DFT results

HSE predicts that K2TlTaSe4 [I-42m] (-2.4% biaxial strain in the (001) plane) has a calculated smallest direct gap of 2.878 eV. TPSSh predicts that Na2HfWO6 [R-3, no. 148] has a calculated smallest direct gap of 3.287 eV. HISS+SOC gives SrNiTeO6 [P312, no. 149] a calculated smallest direct gap of 4.163 eV. HSE06+D3(BJ) gives Hf2ZrS4Se2 [Cm, no. 8] a calculated smallest direct gap of 2.132 eV. LDA gives Ga4AsPSb2 [I-4] (+1.5% uniaxial strain along [100]) a calculated smallest direct gap of 0.437 eV. HISS+SOC gives Ba6MgZnSe8 [R32] a calculated smallest direct gap of 2.851 eV, an arithmetic mean of the Voigt and Reuss shear moduli of 21.01 GPa, a Young's modulus (Voigt–Reuss–Hill average) of 53.24 GPa, a C11 of 73.17 GPa, a C12 of 24.71 GPa and a C13 of 20.28 GPa. GGA-PBEsol predicts that HInS2 [R3m, no. 160] has a calculated smallest direct gap of 1.994 eV. HSE predicts that Sc2InGaN4 [R3m, no. 160] has a calculated smallest direct gap of 2.604 eV. r2SCAN+D3(BJ) predicts that zirconium disulphide [R-3m, no. 166] has a calculated smallest direct gap of 1.799 eV. HSE predicts that InSbTeO6 [P312, no. 149] (remark: doubtful: two programs disagree under PBEsol) has a calculated smallest direct gap of 2.365 eV. GW (G₀W₀@r2SCAN) predicts that HfSSe [P3m1, no. 156] (biaxially strained by -3% in the (0001) plane) has a calculated smallest direct gap of 2.344 eV. HSE06+D3(BJ) predicts that Y4Se3SCl4 [Fmm2, no. 42] ([100], [001] shear strain component = +2.25%) has a calculated smallest direct gap of 3.339 eV, a strain energy per atom of 0.335 meV per atom and a shear stress τ of 0.178 GPa.